First-principles data

At the RPBE level, diffusion of the interstitial H along the coincidence interface of Si-terminated CoSi2(111) with Ti(0001) (surface cell ratio 7:12, misorientation 10.9°, Ti strain ε1 = -2.2%, ε2 = -2.2%) (remark: the same calculation in r2SCAN missed its lab check; an idealized interface; the defect probably lies lower away from the interface; not relaxed in its magnetic state; the interface was relaxed in a higher electronic state) shows an energy change on moving the defect from bulk CoSi2 to the boundary (negative if energetically favourable) of -1.37 eV.